Calculations on orthorhombic BTO (+1.5% (010) biaxial strain, out-of-plane dimension fixed) with DFT (PBEsol) yield an electron effective mass m* of 0.76 m₀. As measured, unstrained BaTiO3 (P4mm) has an electron mass of 6.5 m_e.
Calculations on tetragonal ordered In0.5Al0.5Sb in P-4m2, tetragonal (+2% (110) biaxial strain, out-of-plane dimension fixed) with revTPSS yield an electron effective mass m* of 0.03 m₀.
Calculations on tetragonal tungsten triselenide (WSe3) in P4/ncc, tetragonal (under biaxial strain of -1% in the (001) plane) with PBE+D3(BJ) yield an electron effective mass m* of 0.30 m₀.
With DFT (r2SCAN), we obtain for 24R-silicon carbide in R3m, rhombohedral an electron effective mass m* of 0.46 m₀. As measured, SiC (phase not stated) has an electron mass of 0.6 m_e.
Calculations on trigonal Al3As2Sb in P3m1, trigonal with DFT (PBEsol) yield an electron effective mass m* of 0.19 m₀.
With DFT (PBE), we obtain for monoclinic LaLuTa2O8 in C2, monoclinic (under biaxial strain of -2.4% in the (100) plane) an electron effective mass m* of 1.32 m₀.
With LAK, we obtain for monoclinic ordered GaP0.375As0.625 in P2, monoclinic (remark: doubtful) an electron effective mass m* of 0.19 m₀.
With PBE+D3(BJ), we obtain for InGa5Al2S8 in P3m1 (remark: doubtful) an electron effective mass m* of 0.78 m₀.
Calculations on hexagonal AlBNAs in P-6m2, hexagonal (+1% (0001) biaxial strain, out-of-plane dimension fixed) with LDA (VWN) yield an electron effective mass m* of 0.26 m₀.
Calculations on WMoS2Se2 in P-6m2 (+1% uniaxial strain along [1-100]) with PBE+D3(BJ) yield an electron effective mass m* of 0.63 m₀.
With rev-vdW-DF2, we obtain for trigonal Y2Ge2O5 in P-3m1, trigonal an electron effective mass m* of 0.42 m₀.
Calculations on tetragonal K2BaGeO4 in I-4, tetragonal with WC yield an electron effective mass m* of 0.44 m₀.
With SCAN, we obtain for aluminum arsenide (AlAs) (under uniaxial strain of +2.4% in the [001] direction) an electron effective mass m* of 0.32 m₀. In the lab, unstrained AlAs (F-43m) shows an electron mass of 0.71 m_e (density-of-states, X minimum).
Calculations on monoclinic copper(I) tetrachloroaluminate (CuAlCl4) in P2/m, monoclinic (under uniaxial strain of -2.4% in the [100] direction) with DFT (r2SCAN) yield an electron effective mass m* of 0.48 m₀.
Calculations on rhombohedral AlB4N5 in R3m, rhombohedral (under biaxial strain of +2% in the (10-10) plane) with GFN1-xTB (tight binding) yield an electron effective mass m* of 2.74 m₀.
With DFT (PBEsol), we obtain for trigonal MgZn3Se2Te2 in P3m1, trigonal an electron effective mass m* of 0.13 m₀.
Calculations on rhombohedral Li2TaNbO6 in R-3, rhombohedral (under uniaxial strain of +0.5% in the [11-20] direction) with revPBE (remark: doubtful) yield an electron effective mass m* of 0.62 m₀.
Calculations on monoclinic GdGa3O6 in Cm, monoclinic with DFT (PBEsol) yield an electron effective mass m* of 0.27 m₀.
Calculations on CuGaSi2O6 in C2/c with DFT (PBE) yield an electron effective mass m* of 0.63 m₀.
With DFT (PBEsol), we obtain for monoclinic Al2Hf2O7 in C2/m, monoclinic an electron effective mass m* of 0.50 m₀.
Calculations on Mg2ZnO3 in P-3m1 (-0.8% uniaxial strain along [0001]) with DFT (PBEsol) yield an electron effective mass m* of 0.31 m₀.
Calculations on cubic cadmium sulphide in F-43m, cubic (under biaxial strain of +0.75% in the (110) plane) with DFT (PBEsol) yield an electron effective mass m* of 0.11 m₀. As measured, unstrained CdS (phase not stated) has an electron mass of 0.2 m_e (isotropic).
With SCAN, we obtain for cubic SrCaHf2O6 in Fm-3m, cubic an electron effective mass m* of 0.49 m₀.
With DFT (PBE), we obtain for rhombohedral CuBiSbCl in R3m, rhombohedral (under 1 GPa) an electron effective mass m* of 0.28 m₀.